Computed values

1. Pm-3m TmMg(110) on P63mc AlN(11-20): r2SCAN+rVV10 with HSE06 band edges (remark: this method failed a lab check: a barrier's change between two metals on one substrate; 4f levels left out) electron barrier 2.32 eV, hole barrier 3.33 eV